First-principles data

* VZn2CdGa3 (space group C2/m): r2SCAN+SOC (remark: doubtful: the cell and its end members may not have kept one structure) ΔE_mix vs. R-3m VZn3Ga3 and R-3m VCd3Ga3 16.40 meV per atom